DFT results

Crystal, Symmetry, System, Method, Computed largest eigenvalue gap in the neighborhood of the Fermi level [eV], Computed electronic gap between occupied and empty levels [eV], Highest spin moment of any atom [Bohr magnetons]
Rb3IrO4, I4/mmm, "Pt substituting for Ir, 1 in 4", HSEsol, 1.503, 1.503, 1.024